Ge substituting for Al in AlTaC2 (P3m1) (1 in 9) was studied in DFT-PBEsol, where its substitution energy equals 1.74 eV.
Within r2SCAN+D3(BJ), a tin-for-germanium substitution (SnGe) (site 2 of 3) in Ca5Ge3O11 (No. 2) (1/6 substitution) (remark: doubtful: the cell isn't fully relaxed) is found to have a substitution energy of 1.46 eV.
A chlorine-for-sulfur substitution (Cl_S) in Na3VO3S (No. 161) (1/4 substitution) was studied in AM05 (remark: doubtful: it includes the strain energy of another functional's geometry), where its substitution energy equals 0.49 eV.
An yttrium-for-chromium substitution (YCr) in alpha-TiCr2 (1/16 substitution) was studied in optB88-vdW (remark: doubtful: it includes the strain energy of another functional's geometry), where its substitution energy equals 3.48 eV.